Computed values

When BaMgTi2O6 [R3] is calculated with DFT (r2SCAN), the magnetic moment per atom is 0.00 μB per atom.
When CaCu5-type Ni5La is calculated with DFT (r2SCAN), the magnetic moment per atom is 0.30 μB per atom.
We ran DFT (r2SCAN) on Tl5Ca3Sb [P63/mcm] and found that its magnetic moment per atom is 0.00 μB per atom.
When SnEu2F6 [P-3m1] is calculated with r²SCAN+rVV10 (remark: the magnetic order is undecided), the magnetic moment per atom is 1.55 μB per atom.
When Tl2HfBr6 [Fm-3m] is calculated with r²SCAN+rVV10, the magnetic moment per atom is 0.00 μB per atom.
When Cs2RbCl2 [R-3m] is calculated with rev-vdW-DF2, the magnetic moment per atom is 0.00 μB per atom.
When alpha-Li3N is calculated with DFT (LDA), the magnetic moment per atom is 0.00 μB per atom.
We ran DFT (PBEsol) on Bi2Pd2Ba [P4/nmm] and found that its magnetic moment per atom is 0.00 μB per atom.
We ran DFT (PBEsol) on Al2PdMo2B2 [Cmmm] and found that its magnetic moment per atom is 0.00 μB per atom.
When Zn2SbN3 [Imm2] is calculated with DFT (r2SCAN), the magnetic moment per atom is 0.00 μB per atom.
When Bi3TeBr7 [P3m1] is calculated with HSE06+D3, the magnetic moment per atom is 0.00 μB per atom.
When KNi2S3 [P-3m1] is calculated with DFT (r2SCAN), the magnetic moment per atom is 0.00 μB per atom.
When SnNaF3 [R3c] is calculated with DFT (r2SCAN), the magnetic moment per atom is 0.00 μB per atom.
When TlCu4Se3 [P4/mmm] is calculated with DFT (r2SCAN), the magnetic moment per atom is 0.00 μB per atom.
We ran DFT (r2SCAN) on Zn2GeS4 [I-4] and found that its magnetic moment per atom is 0.00 μB per atom.
We ran DFT (r2SCAN) on Ga4Ni4Nb [P63/mmc] and found that its magnetic moment per atom is 0.00 μB per atom.
When Si2H2S [Cmcm] is calculated with r²SCAN+rVV10, the magnetic moment per atom is 0.00 μB per atom.
We ran r²SCAN+D4 on ScI3 [P63/mmc] and found that its magnetic moment per atom is 0.00 μB per atom.
We ran r²SCAN+rVV10 on Sn2KF5 [I4/mmm] and found that its magnetic moment per atom is 0.00 μB per atom.
When ScTlSe2 [R-3m] is calculated with r²SCAN+rVV10, the magnetic moment per atom is 0.00 μB per atom.
When Hf2CrInSe6 [R-3] is calculated with DFT (r2SCAN) (remark: the magnetic order is undecided), the magnetic moment per atom is 0.30 μB per atom.
When RbN3 [Immm] is calculated with r²SCAN+rVV10, the magnetic moment per atom is 0.00 μB per atom.
When russellite WBi2O6 is calculated with DFT (r2SCAN), the magnetic moment per atom is 0.00 μB per atom.
We ran r²SCAN+rVV10 on NbScMg2O6 [R3] and found that its magnetic moment per atom is 0.00 μB per atom.
When V2RaN4 [I4/mmm] is calculated with DFT (r2SCAN), the magnetic moment per atom is 0.00 μB per atom.
When AgPb2Br5 [C2/c] is calculated with HSE06+D3, the magnetic moment per atom is 0.00 μB per atom.
We ran r²SCAN+rVV10 on Pb2OS [P21/m] and found that its magnetic moment per atom is 0.00 μB per atom.
We ran DFT (r2SCAN) on RuZr2Si2 [C2/m] and found that its magnetic moment per atom is 0.00 μB per atom.
When Nb2LiKO6 [P4mm] is calculated with r²SCAN+rVV10, the magnetic moment per atom is 0.00 μB per atom.
When Ra2Ag2Pb [Immm] is calculated with r²SCAN+rVV10, the magnetic moment per atom is 0.00 μB per atom.
We ran r²SCAN+rVV10 on Mo3Se2S4 [P-62m] and found that its magnetic moment per atom is 0.00 μB per atom.
When Pb2TlKTe4 [I-42m] is calculated with DFT (r2SCAN), the magnetic moment per atom is 0.00 μB per atom.